Simulation summary

When palladium impurity at the CSL Σ5 (210)[001] symmetric tilt boundary in fcc copper (solute coverage of one atom per 0.86 nm²) is calculated with RPBE (remark: the same calculation in r2SCAN missed its lab check), the E_seg at the most favorable segregation site, relative to a substitutional site in bulk Cu (negative if bound) is -0.25 eV. We ran RPBE on F at the coincidence interface of Cu(111) with N-terminated TiN(111) (one solute atom per 0.66 nm², matched at 4:3 surface cells, rotated by 30°, TiN strained by -2.4% and -2.4%) (remark: not checked against measurements; an idealized interface, with no sites tried inside the TiN) and found that its E_seg at the most favorable segregation site, relative to a substitutional site in bulk Cu (negative if bound) is -0.81 eV. When S at the Cu/TaN coincidence phase boundary, (111) plane of Cu against the Ta-terminated (0001) plane of WC-type TaN (solute coverage 1 atom per 0.66 nm², 4:3 coincidence cell, 30° rotation, TaN strained -0.6% and -0.6%) is calculated with RPBE (remark: not checked against measurements; an idealized interface, with no sites tried inside the TaN), the E_seg at the most favorable segregation site, relative to a substitutional site in bulk Cu (negative if bound) is -1.08 eV.